DFT results

gaseous ClO3, name: chlorine trioxide by ωB97X-D3(BJ) → vibrational wavenumber in the harmonic approximation (mode 1 out of 6, lowest first) 502 cm^-1, vibrational wavenumber in the harmonic approximation (mode 2 out of 6, lowest first) 502 cm^-1, vibrational wavenumber in the harmonic approximation (mode 3 out of 6, lowest first) 590 cm^-1, vibrational wavenumber in the harmonic approximation (mode 4 out of 6, lowest first) 1007 cm^-1, vibrational wavenumber in the harmonic approximation (mode 5 out of 6, lowest first) 1172 cm^-1, vibrational wavenumber in the harmonic approximation (mode 6 out of 6, lowest first) 1172 cm^-1
gas-phase reaction Sb(SH)3 → Sb(SH)2 + SH by a collision-limit estimate on r²SCAN-D4//PBE0-D3(BJ) (remark: not checked against measurements) → log10 of the upper-bound first-order rate constant (s⁻¹) in the high-pressure limit at 200 °C -9.4, log10 of the upper-bound first-order rate constant (s⁻¹) in the high-pressure limit at 300 °C -4.7, log10 of the upper-bound first-order rate constant (s⁻¹) in the high-pressure limit at 400 °C -1.4
third transition state in the aqueous cleavage of the Ge-Ge bond of Ge(SiH3)2(OH)-GeH3 (a cluster model of SiGe) by water, 3 further explicit waters, in pure water, associative path; at this point: H transfer by ωB97M-V/SMD//B3LYP-D4 → IAO atomic charge at the Ge centre 0.81 e, IAO partial charge of the leaving germanium atom -0.33 e
vapor-phase ligand metathesis of TaBr5 with Si2H6 giving TaHBr4 and SiH3SiH2Br by ωB97M-V//ωB97X-D3(BJ) (remark: not checked against measurements) → Δ‡H at 298 K (singlet PES, referenced to separated reactants) 64.2 kJ mol⁻¹